{"formula": "4H-Ag", "sg": "P63/mmc", "case": "Ir substituting for Ag (site 2 of 2), 1 in 36", "xc": "r²SCAN", "remark": "doubtful: the k-mesh, or the interpolation on it, may be too coarse", "density of states within about 0.4 eV of the Fermi energy [states/eV per atom]": 0.306}
{"formula": "HfPd4Te5Se5", "sg": "P3m1", "case": "neutral Se vacancy (site 1 of 5), 45-atom cell", "xc": "LDA", "density of states within about 0.4 eV of the Fermi energy [states/eV per atom]": 0.450}
{"formula": "Sn4Si4C5Ge3", "sg": "P1", "xc": "r²SCAN", "remark": "doubtful", "density of states within about 0.4 eV of the Fermi energy [states/eV per atom]": 0.092}
{"formula": "ZrPt6Zn5", "sg": "C2/m", "case": "neutral missing platinum atom (next to 4 Pt, 7 Zn and 1 Zr), 36-atom cell", "xc": "HSE06", "density of states within about 0.4 eV of the Fermi energy [states/eV per atom]": 0.220}
{"formula": "La2CuGa4Al3", "sg": "C222", "xc": "HSE06", "density of states within about 0.4 eV of the Fermi energy [states/eV per atom]": 0.236}
{"formula": "Au3F8", "sg": "P21/c", "case": "oxygen incorporated on the fluorine sublattice (site 1 of 4), 6.25% O", "xc": "r2SCAN+D3(BJ)", "density of states within about 0.4 eV of the Fermi energy [states/eV per atom]": 0.218}
{"formula": "HfMoGe", "sg": "P31m", "case": "neutral hafnium on the molybdenum site, 27-atom cell", "xc": "BEEF-vdW", "density of states within about 0.4 eV of the Fermi energy [states/eV per atom]": 0.782}
{"formula": "SrInSn4", "sg": "Immm", "case": "neutral missing indium atom, 24-atom cell", "xc": "PBEsol", "density of states within about 0.4 eV of the Fermi energy [states/eV per atom]": 0.438}
{"formula": "LaCuO3", "sg": "R-3c", "case": "yttrium incorporated on the lanthanum sublattice, 1 in 8", "xc": "r²SCAN", "density of states within about 0.4 eV of the Fermi energy [states/eV per atom]": 0.245}
{"formula": "Sr4MoAlO8", "sg": "Cmmm", "case": "neutral missing oxygen atom (next to 1 Mo), 28-atom cell", "xc": "PBEsol", "density of states within about 0.4 eV of the Fermi energy [states/eV per atom]": 0.289, "degree of spin polarisation around EF [%]": 74.22, "total magnetic moment per cell [μB]": 4}
{"formula": "Nb6Mo6Pb2SiGe", "sg": "R3", "xc": "PBEsol", "density of states within about 0.4 eV of the Fermi energy [states/eV per atom]": 0.479, "Voigt–Reuss–Hill shear modulus [GPa]": 101.1, "Young's modulus E in the Hill approximation [GPa]": 261.6, "c11 [GPa]": 341.6, "c12 [GPa]": 140.4, "c13 [GPa]": 152.5}
{"formula": "Ti5S4", "sg": "I4/m", "xc": "PBEsol", "density of states within about 0.4 eV of the Fermi energy [states/eV per atom]": 0.731}